Simulation summary

Formula & Symmetry & System & Method & Remark & Result \\
\hline
the reaction SiBr2CH3* → CH3* + SiBr2* on Si-terminated HfSi(210) (axes b < c < a) & - & - & harmonic transition-state theory on optB88-vdW//rev-vdW-DF2 & the same calculation in rev-vdW-DF2 missed its lab check on barriers & log10 of the forward rate coefficient in s⁻¹ at 200 °C -1.5; log10 of the forward rate coefficient in s⁻¹ at 300 °C 1.0; log10 of the forward rate coefficient in s⁻¹ at 400 °C 2.8; base-10 logarithm of the per-site reverse rate constant in s⁻¹ at 300 °C and unit coverages 8.6 \\
GaAl3P4 & P-43m & Mo on Ga's site, an ordered alloy & DD-RSH-CAM & - & maximum stable charge state, q_max 1 e; minimum stable charge state -1 e \\
monoclinic ZrO2 & P21/c & Ti on Zr's site next to a vacancy of O, charge -1, spin 1/2, on the O site with 3 Zr at a mean 2.09 Å, about C1 symmetry, nucleus: Zr with 6 O at 2.04 to 2.29 Å, 3.85 Å from the atom with the most spin & r2SCAN on HSE06 geometries & not checked against measurements; the sign means little, as η is near 1 & ⁹¹Zr quadrupole coupling constant CQ 40.7 MHz \\
monoclinic HfO2 & P21/c & La on Hf's site next to interstitial H, charge -2, C1 symmetry, local vibrational mode: the highest of 3 & RPBE at r2SCAN's lattice & - & harmonic frequency calculated in the 96-atom host supercell with one k-point 1336 cm⁻¹ \\
Mo3Si & Pm-3n, #223 & isolated [100] wire in vacuum, 0.78 nm in diameter,, 16-atom Mo12Si4 repeat unit, axial transport at 300 K, atomic-sphere projection & r2SCAN & magnetic here, unlike the bulk, perhaps spuriously & G_undercoordinated/G_total (ballistic) 88.0 % \\
atomic N adsorbed on Rh(111) precovered with 1.9 acac per nm² & - & 1.57 nm² cell, acac: acetylacetonate & rev-vdW-DF2 & - & d(N_ads–Rh_surf), shortest 1.90 Å \\
GaN & - & gallium-site silicon paired with interstitial fluorine, charge 0, Cs symmetry, local vibrational mode: the 8th highest of 10 found about its light atoms, in a phonon gap & r2SCAN & its lab check passed, but had no case like this; further local modes may be missing & harmonic vibrational frequency shift on substituting ³⁰Si for the defect's ²⁸Si -4.6 cm⁻¹ \\
amorphous SiO2 with 4.1 OH per nm² & - & reaction O-H* + O-Fe(C5H5)* → (O)2Fe* + CpH (later ligand exchange; following O-H* + FeCp2 → O-Fe(C5H5)* + CpH; the grafted Fe is bonded to one O and one OH of the surface), 1.45 nm² cell & ωB97M-V//r2SCAN+rVV10 & not checked against measurements; its electronic state is in doubt; one patch of a glass that a learned potential made & E_rxn to the isolated products, best site sampled 0.93 eV \\
clean Ru(0001) & - & band of the wag of NH2 bonded to two Ru (one mode per cell) at the reacting site before the step NH2* → NH* + H* (earlier: NH2 is adsorbed alone), 1.0 nm² per periodic cell & r2SCAN+rVV10 & such values missed their lab check in r2SCAN+rVV10 & harmonic wavenumber 702 cm⁻¹; harmonic band position after H → D exchange 543 cm⁻¹ \\
α-Al2O3 & R-3c & Hf on Al's site next to Hf on Al's site, charge 0, spin 1, about Ci symmetry, nucleus: Hf with 6 O at 2.05 to 2.17 Å, part of the defect and with the most spin, mean of 2 alike & r2SCAN on HSE06 geometries & the ground state is unsure & site spin magnetisation (Voronoi-cell integration) 0.688 electrons \\
amorphous phase of In-Ga-Zn-O with 4:1:1 cation stoichiometry & - & In atom (bonded to 6 O; 2.68 Å from the defect) at interstitial H (charge -1; as a hydroxyl; nearest metals Ga at 2.5 Å, Ga at 2.5 Å, In at 2.6 Å, In at 2.7 Å and In at 2.8 Å) & LAK on r2SCAN geometries & such values missed their lab check, which had only other elements; a learned potential made the glass; the structure isn't a minimum in HSE06; metals trap two of the electrons, and in HSE06 such forms are almost never as stable as charge +1 & indium-115 quadrupolar coupling C_Q -245 MHz \\
Mg:Hf0.5Zr0.5O2 in the antipolar Pbca phase, 6.25 cation% Mg, with compensating V_O on 3.12% of O sites & - & εxx = εyy = +2% referred to the polar phase's (111) plane, this phase's own lowest-energy orientation, one SQS realization, Hf15Zr15Mg2O62 & PBEsol & not checked against measurements & ΔE vs. polar Pca21 film -5.0 meV per formula unit \\